Fr2LuAgI3Br3 in Fmm2 was studied in DFT (PBEsol) (remark: doubtful: the cell and its end members may not have kept one structure), where its Fr<sub>2</sub>LuAgBr<sub>6</sub>–Fr<sub>2</sub>LuAgI<sub>6</sub> mixing energy (Fm-3m endmembers as reference) equals 6.133 meV per atom.

Within HSE06 hybrid DFT, C1 F1 O3 Tl3 in P6<sub>3</sub>/m is found to have a calculated energy gap of 3.64 eV.

Ba6 Hf1 O8 in Fm-3m (at 2 GPa) was studied in DFT (PBEsol), where its lowest optical phonon frequency at Γ (imaginary shown as negative) equals 22.79 cm^-1, its average ε<sub>∞</sub> equals 4.005, its polarization-averaged long-wavelength refractive index equals 2.001 and its birefringence (n<sub>e</sub> − n<sub>o</sub>) equals 0.000.

Within HSE06 hybrid DFT, MgTiZnGa in Pmmm is found to have a K<sub>0</sub> of 91 GPa.

Within PET-OMat-S (machine-learned potential), C4 Nb2 Si1 Ta1 in P3m1 (remark: without LO-TO splitting) is found to have a maximum zone-center phonon frequency (no LO-TO splitting) of 700 cm^-1.

Ag1 B1 Co1 in P4/nmm (on the lattice of MgCoB) was studied in DFT (PBEsol), where its ρλ along the c-axis equals 10.28 10⁻¹⁶ Ω m².

Within DFT-LDA, Al1 In1 S3 in R3m is found to have an E<sub>form</sub> of -0.90 eV/atom.

Ba1 O6 Pb1 Zr2 in Imm2 was studied in AM05, where its average ε<sub>∞</sub> equals 5.415 and its polarization-averaged long-wavelength refractive index equals 2.327.